Simulation summary

- tetragonal LaCoAs in I4₁md, no. 109, constrained to the LaPtAs lattice: DFT (PBEsol) C13 40.41 GPa, C33 93.18 GPa, C44 30.14 GPa, highest spin moment of any atom 0.562 μ_B, Poisson's ratio (Hill) 0.271, polycrystalline longitudinal sound velocity 3.688 km/s
- rhombohedral Rb₂KHg₃Bi₂ in R3̄m, no. 166: DFT (PBEsol) formation energy from the elements -0.15 eV atom⁻¹